Computed values

| Formula | Symmetry | System | Method | Remark | Result |
|---|---|---|---|---|---|
| baddeleyite (ZrO2) | - | nitrogen–yttrium complex (N_O–Y_Zr), charge +4, at a 3-fold site of O, C1 symmetry, atom: the defect's N, with 2 O, 2 Zr and 1 Y as neighbours | r2SCAN meta-GGA | the structure may be metastable in r2SCAN | largest eigenvalue of the on-site force-constant matrix (all other atoms held fixed) 57.6 eV/Å²; on-site force constant along the intermediate principal axis (all other atoms fixed) 50.5 eV/Å²; on-site force constant along the softest direction (all other atoms fixed) 10.3 eV/Å² |
| diamond cubic Si | Fd-3m | Se on Si's site next to Sn on Si's site, charge +1, spin 1/2, about C3v symmetry, nucleus: Si with 3 Si at 2.34 Å and 1 Se at 2.51 Å, with the most spin, mean of 3 alike | HSE06 hybrid DFT | probably depends on the cell's size; the isotropic part lacks core polarization | ²⁹Si HFC A_xx (principal value of smallest magnitude) -11.6 MHz; middle principal silicon-29 HFC value by magnitude -11.8 MHz; largest-magnitude principal component of A(²⁹Si) -52.9 MHz |
| Zn in place of one Al atom 4.2 Å below the Al/Ru-terminated RuAl(110) surface | - | - | r2SCAN+rVV10 on rescaled rev-vdW-DF2 geometries | the same calculation in rev-vdW-DF2 missed its lab check on pure metals; the slab may have a lower magnetic state | energy to replace one aluminum atom with zinc using the elemental solids as reservoirs 1.73 eV |
| SrO-terminated (001) face of tetragonal SrTiO3, bare to begin with, after each of 0.8 O per nm² is replaced by 2 Cl | - | reaction O(surface) + Cl2(g) → 2 Cl(surface) + 1/2 O2(g), 1.21 nm² surface cell | rev-vdW-DF2//r2SCAN+rVV10 | not checked against measurements | coverage-averaged reaction energy, 0 → this coverage -2.66 eV |
| amorphous indium gallium zinc oxide with an atomic ratio of In:Ga:Zn = 2:1:1 | - | O atom (of a hydroxyl; neighbours Zn at 2.07 Å (which has 4 O), Zn at 2.07 Å (4 O), In at 2.45 Å (4 O); H at 0.971 Å; 0.97 Å from the defect) at interstitial H (charge -1; as a hydroxyl; nearest metals Zn at 2.4 Å, Zn at 2.4 Å, Ga at 2.8 Å, In at 2.9 Å and Ga at 3.0 Å) | r2SCAN ΔSCF | a learned potential made the glass; it may ionize in a larger cell; metals trap two of the electrons, and in HSE06 such forms are almost never as stable as charge +1; without the cell's charged background, about 0.2 eV higher per unit of positive charge | O 1s core-level binding energy shift relative to the O average in the defect-free film 0.30 eV |
| amorphous indium gallium zinc oxide with an atomic ratio of In:Ga:Zn = 4:1:1 | - | O atom (bonded to 4 In at 2.11 to 2.50 Å), melt-quench model no. 6, without defects | HSE06 on r2SCAN geometries | such values missed their lab check; a learned potential made the glass | ¹⁷O quadrupolar coupling constant C_Q 1.96 MHz |
| zinc-blende ZnSe | F-43m | Li on Zn's site next to N on Se's site, charge -1, C3v symmetry, local vibrational mode: the highest of 3, 2-fold degenerate | r2SCAN meta-GGA | the cell may be too small | harmonic ¹⁴N → ¹⁵N isotope shift for the defect N atom -16.2 cm⁻¹ |
| body-centered tetragonal NbO2 | #88 | phosphorus replacing oxygen (P_O), Wyckoff position 16f, coordinated by 3 Nb at 2.04 Å on average | r2SCAN with HSE06 band edges | a charge may not be stable; this method missed its lab check | acceptor level (0/−1) above E_v 1.08 eV; acceptor level (0/−1) below E_c 0.42 eV |
| bilayer of GaSe-type GaInS2 (S-In-Ga-S from the bottom) on GaSe-type GaInS2 (S-Ga-In-S from the bottom) in AbbA BccB stacking | - | site order: bottom to top, uppercase = anion | r2SCAN+rVV10 | not checked against measurements | interlayer spacing d (between the facing atomic planes) 3.083 Å; out-of-plane potential difference (top minus bottom, in vacuum) 2.5 mV; rigid-layer shear mode frequency 14.6 cm⁻¹; interlayer breathing mode frequency in the rigid-layer approximation 27.7 cm⁻¹; difference in mean electrostatic potential at the atomic sites (upper layer minus lower) 2.3 mV; interlayer charge transfer (electrons moved from the lower to the upper layer) 0.18 ×10¹² cm⁻² |
| vacant Si site near the interface between a SiO2 overlayer and Si0.75Ge0.25(110) constrained to the in-plane lattice of Si | - | Si0.75Ge0.25 side of interface 2, d = 2.6 Å, NN = 2 Ge + 2 Si | HSE06 hybrid DFT | one site in one model; this method missed its lab check | (-1/-2) charge transition level above the VBM of Si0.75Ge0.25 0.86 eV; E_CBM(Si0.75Ge0.25) − ε(-1/-2) 0.04 eV; (-1/-2) charge transition level above the VBM of amorphous SiO2 4.72 eV; E_CBM(a-SiO2) − ε(-1/-2) 2.75 eV |
| TS for the homogeneous vapor-phase exchange of ligands that converts W(CH3)3Cl3 and Al(CH3)3 into W(CH3)4Cl2 and Al(CH3)2Cl | - | reaction path with spin multiplicity 1 | ωB97X-D3(BJ) | - | forming Al–Cl bond length 2.39 Å; BO_Mayer(Al–Cl) of the forming bond 0.43 |
| adsorbate-free W (110) facet | - | N atom (bonded to 2 C and Ti) of intact adsorbed Ti(NMe2)4, surface coverage 0.88 nm⁻² | r2SCAN+rVV10 | at best metastable, as a reacted form is lower | N-C bond length (min) 1.44 Å; largest bond length d(N–C) 1.45 Å; d_N-Ti 1.96 Å; z coordinate relative to the highest non-hydrogen atom of the slab without adsorbate 4.5 Å |
| AlN | - | tungsten replacing aluminum (W_Al), charge +1, spin 1, about C3v symmetry, nucleus: W with 5 N at 1.97 to 2.72 Å, part of the defect and with the most spin | HSE06 hybrid DFT | transition-metal guests' couplings missed their lab check; much of the isotropic part may be the PAW potential's error; the PAW potential made test molecules' isotropic parts too large; the orbital term is left out, and may be large; the isotropic part lacks core polarization; in a test radical the isotropic part was over 25% off the all-electron value | ¹⁸³W hyperfine tensor principal value of smallest magnitude -110 MHz; principal ¹⁸³W hyperfine coupling constant (second largest in magnitude) -142 MHz; largest-magnitude ¹⁸³W HFC principal component -142 MHz |
| germanium (100)-(2×1) surface with one SH group and one hydrogen atom per dimer and the groups lined up on one side of the row | - | band of the S-H stretch of SH bonded to Ge (one mode per cell), cell area 1.3 nm² | r2SCAN+rVV10 | - | wave number (harmonic) 2647 cm⁻¹; anharmonicity-corrected wavenumber (Morse model) 2539 cm⁻¹; harmonic frequency of the deuterated isotopologue (D replacing H) 1901 cm⁻¹ |
| ZrSi2 | Cmcm | Ir migration by the vacancy mechanism, on Si's site, paired with a vacancy of Si, axes c < a < b | PBEsol on r2SCAN geometries | the same calculation in r2SCAN missed its lab check | activation energy of diffusion at a fixed vacancy concentration 1.84 eV |
| reaction Al(CH3CH(CH2)CH3)2(Cp)* → Al(CH3CH(CH2)CH3)(Cp)* + CH3CH(CH2)CH3* on Al/Cu-terminated η2-CuAl(001) (axes b < c < a) | - | - | RPBE//rev-vdW-DF2 | the top lies below the separated reactants or products | saddle-point energy with respect to the gaseous reactant 0.35 eV |
| S on As's site with added H near the interface of Al2O3 on As-terminated In0.5Ga0.5As(001) | - | 4.0 Å into the In0.5Ga0.5As from interface 1, the upper As-terminated (001) face of In0.5Ga0.5As against Al2O3 | r2SCAN meta-GGA | one site in one model; not checked against measurements | E_bind of H (isolated-atom reference, positive = stable against loss of the atom), same charge +1 with and without the atom 1.17 eV; E_bind of H (isolated-atom reference, positive = stable against loss of the atom), same charge 0 with and without the atom 2.45 eV; energy released on binding a free H atom when E_F lies at the top of the In0.5Ga0.5As valence band 1.74 eV; energy cost of removing the bound H as a free atom with E_F at mid-gap of In0.5Ga0.5As 1.84 eV; binding energy relative to an isolated H atom with the Fermi level at the conduction band minimum of In0.5Ga0.5As (positive = bound) 1.93 eV |
| α-cristobalite SiO2(101) surface with 4.9 single silanol groups per nm² | - | Si atom (in C2H7O3Si; bonded to O and 2 C, and to O of the surface) of the adsorbed product of the step O-SiHMe2* + O3 → O-SiMe2(OOOH)* (earlier: SiH2Me2 binds at O-H and loses H as H2), surface coverage 0.61 nm⁻² | HSE06 ΔSCF on r2SCAN+rVV10 geometries | its lab check passed, but had no case like this; the product may have lower forms | Si 2p3/2 binding energy (referenced to the vacuum level of the adsorbate-free surface, calibrated to one measured line) 107.21 eV; ΔBE(Si 2p3/2) vs. the substrate peak -1.48 eV |
| Zn substituting for Ni at the Σ9 (221)[1-10] symmetric tilt grain boundary in CsCl-type NiAl | - | one solute atom per 0.74 nm² | RPBE | not checked against measurements; the cut leaves faces that lie above the crystal's plain ones | free-surface minus interface segregation energy per solute atom (Rice-Wang, negative = embrittling), with the solute at its as-cleaved surface site -0.83 eV |
| OsAl | #221 | Fe impurity, element-rich limits at μ_i = μ_i(pure element) or where a vacancy formation energy reaches zero, other compounds neglected | r2SCAN meta-GGA | this method missed its lab check; this route is in doubt | Os-rich equilibrium activation enthalpy of diffusion via V_Os, with its most stable site as the zero of energy 4.56 eV; Q (V_Os mechanism, equilibrium, Al-rich, from the most stable site) 3.35 eV |
| amorphous In-Ga-Zn oxide (In:Ga:Zn = 2:1:3) | - | O atom (bonded to 2 In, 1 Ga and 1 Zn; 3.83 Å from the defect) at interstitial H (charge -1; as H on metal; nearest metals Zn at 1.6 Å, In at 1.9 Å, Zn at 2.4 Å, Zn at 2.5 Å and Ga at 2.9 Å) | HSE06 on r2SCAN geometries | such values missed their lab check; a learned potential made the glass; usually not the lowest form at this charge | ¹⁷O quadrupolar coupling constant C_Q 3.53 MHz |
| clean monoclinic HfO2(001) slab | - | Si atom (bonded to N and 3 C; Si-N 1.75 Å, Si-C 1.86 to 1.88 Å) of intact adsorbed SiMe3(NHSiMe3), surface coverage 0.95 nm⁻² | HSE06 ΔSCF on r2SCAN+rVV10 geometries | not checked against measurements; the surface is metastable, as it has a lower form; at best metastable, as a reacted form is lower; a bond of the surface opens | Si 2p3/2 core-level binding energy shift relative to Si bonded to N and 3 C in SiMe3(NHSiMe3) vapor -0.07 eV |
| near-interfacial V_O in an amorphous La2O3/SiO2 bilayer, both layers amorphous | - | 0.3 Å into the amorphous SiO2 from interface 1, total charge +2, reaction: H in the O vacancy + H on a nearby anion → the vacancy + H2 | r2SCAN meta-GGA | one path at one site in one model; the end was held apart, and is no minimum; a doubtful saddle; no saddle lies above both ends; the reactants have a lower arrangement; only H's modes are counted; not checked against measurements | zero-point energy of the transition state minus that of the reactant state, with hydrogen -0.118 eV; ΔE_ZPE‡ (forward, D) -0.083 eV; ZPE correction to the reverse activation energy (H) 0.000 eV; ΔZPE‡_rev (D) 0.000 eV; reaction-energy shift from zero-point motion for ¹H -0.118 eV; change in reaction energy due to zero-point energy, deuterated -0.083 eV |
| an extra K atom in amorphous Ir45Ta55 | - | relaxed from the largest voids, mean over sites | r2SCAN meta-GGA | this method missed its lab check; a learned potential made the glass; single hops understate the barrier to diffusion | minimum migration energy for one hop 2.33 eV |
| hydroxylated α-Al2O3(0001), with 15.3 bridging OH per nm² | - | reaction O-H* + O-Al(iBu)2* → (O)2Al(iBu)* + isobutane (later ligand exchange; following O-H* + Al(iBu)3 → O-Al(iBu)2* + isobutane; the grafted Al is bonded to one O and one OH of the surface), 1.37 nm² supercell | r2SCAN+rVV10 | charges from the smooth valence density | QTAIM charge on the reacting O atom at the transition state -1.54 e; QTAIM charge on the reacting H atom at the transition state 0.37 e; QTAIM charge on the reacting Al atom at the transition state 2.39 e; QTAIM charge on the reacting C atom at the transition state -0.51 e |
| the reaction Al(CH3)3* → Al(CH3)2* + CH3* on Al-terminated Al3Ta(110) precovered with 15.1 F per nm² | - | 1.4 nm² cell | optB88-vdW//rev-vdW-DF2 | the same calculation in rev-vdW-DF2 missed its lab check on clean surfaces' barriers; the layer has a lower arrangement that the search missed; the surface itself rearranges; counts from the reactant's rearranged layer; the top may be too high, as its layer is in a higher form than the reactant's; the search may have missed a lower arrangement of the layer; may include a further rebuilding of the surface; the path may rise further; any barrier to entering the layer is left out; only an estimate, as no saddle converged | saddle-point energy with respect to the gaseous reactant -0.69 eV |
| In-Ga-O in the amorphous phase (In:Ga at. ratio 2:1) | - | H atom (neighbours Ga at 1.57 Å (which has 3 O); nearest O at 2.52 and 2.53 Å) at interstitial H (charge -1; as H on metal; nearest metals Ga at 1.6 Å, In at 2.5 Å, In at 2.8 Å, In at 3.0 Å and Ga at 3.2 Å) | LAK on r2SCAN geometries | such values missed their lab check, which had only other elements; a learned potential made the glass; usually not the lowest form at this charge | ²H quadrupolar coupling constant (C_Q) 0.073 MHz; asymmetry parameter η of the electric field gradient tensor 0.12 |
| fluorine-terminated rutile SnO2(110) at 9.3 F nm⁻² | - | reaction Sn* + 4 F* + 4 H2(g) → Sn vacancy + SnH4(g) + 4 HF(g) at a top Sn atom (originally bonded to 5 O and 1 F), 1.29 nm² surface cell | rev-vdW-DF2//r2SCAN+rVV10 | r2SCAN+rVV10 missed its lab check on which materials etch; sensitive to the slab's thickness; the last uptake includes an O atom's return to its site | ΔE_overall per atom removed 6.08 eV |
| near-interfacial V_O in an amorphous La2O3/HfO2 bilayer, both layers amorphous | - | layer: amorphous La2O3, distance from interface 1: 0.5 Å, bonded atoms: 1 Hf + 3 La | HSE06 hybrid DFT | one site in one model; shallow levels aren't counted; a lower structure may be missing | stable defect charge at E_F − E_V = 0, with E_V that of a-La2O3 2 e; stable charge state at the CBM of amorphous La2O3 -2 e |
| clean InP(111)A-2×2 | - | reaction PH2C(CH3)3(g) → PHC(CH3)3* + H* (dissociative adsorption; PHC(CH3)3 goes to the In atom and H to the P atom) at two bonded surface atoms (bare In and bare P), 1.80 nm² cell | ωB97M-V//r2SCAN+rVV10 | r2SCAN+rVV10 missed its lab check on barriers | E_a from the adsorbed state 1.44 eV; transition state energy with respect to the isolated reactants 0.60 eV; reverse barrier 1.34 eV |
| MFM capacitor at V = 0 (film: Pca21 HfO2 (001), both electrodes: TiN (111) with Ti termination) | - | 8 cation planes thick, rock-salt TiN strained to fit the film, abrupt single-domain model, polarization counted from cubic fluorite, with 1 O added for each outermost cation at its top interface, polarized away from the top interface | r2SCAN+rVV10 | not checked against measurements | Φ_n(top interface) − Φ_n(stoichiometric top interface) 0.40 eV |
| aqueous conversion of [Hf(HPO4)2(OH)(H2O)2]⁻ (pentagonal bipyramidal, singlet, ligand bound by 4 phosphoryl O, protonated at phosphoryl O ×2) to [Hf(HPO4)(H2PO4)(OH)2(H2O)3]⁻ (pentagonal bipyramidal, singlet, ligand bound by 2 phosphoryl O, protonated at phosphoryl O ×3) | - | balanced by liquid water; ligand, in any protonation state: phosphate | r2SCAN-D4/SMD//B3LYP-D4 with no outer waters | not checked against measurements | standard Gibbs energy difference (products − reactants) at 25 °C 6.6 kJ mol⁻¹ |